First-principles data

- ferroelectric TaLiO3 [#161], (11-20) surface plane, 10.4 Å thin film: TPSS (remark: doubtful: it includes the strain energy of another functional's geometry) surface energy 1.22 J m-2
- PtZrSi2 [#31], (010) surface plane, 11.5 Å thin film: PET-MAD-S 1.6 (machine-learned potential) surface energy 1.77 J m-2
- ZrBaGe2 [#31], (100) surface plane, 3.9 Å thin film: DFT (PBE) (remark: doubtful: it includes the strain energy of another functional's geometry) surface energy 0.62 J m-2
- NiAs-type BiPt [#194], (11-20) surface plane, 8.7 Å thin film: DFT (PBE) (remark: doubtful: it includes the strain energy of another functional's geometry) surface energy 0.77 J m-2
- ordered HgS0.5Te0.5 [#156], (11-20) surface plane, 8.8 Å thin film: DFT (LDA) (remark: doubtful: it includes the strain energy of another functional's geometry) surface energy 0.17 J m-2
- MoW2Si6 [#12], (100) surface plane, 15.6 Å thin film: MACE-MPA-0 (machine-learned potential) surface energy 2.22 J m-2
- B3 AlAs, (110) surface plane, 10.0 Å thin film: DFT (PBEsol) surface energy 0.81 J m-2
- In2TeSe [P4/mmm], (110) surface, 9.2 Å film: DFT (PBE) surface energy 0.15 J m-2
- WC-type NbN, (11-20) surface plane, 7.3 Å thin film: DFT (PBE) (remark: doubtful: it includes the strain energy of another functional's geometry) surface energy 3.03 J m-2
- CaHfIrZn [F-43m], (110) surface, 9.4 Å film: DFT (PBEsol) surface energy 0.92 J m-2
- SnScSe2I [#119], (100) surface plane, 4.5 Å thin film: BLYP (remark: doubtful: it includes the strain energy of another functional's geometry) surface energy 0.08 J m-2
- WNbO4 [Cmmm], (010) surface, 3.5 Å film: DFT (r2SCAN) surface energy 1.45 J m-2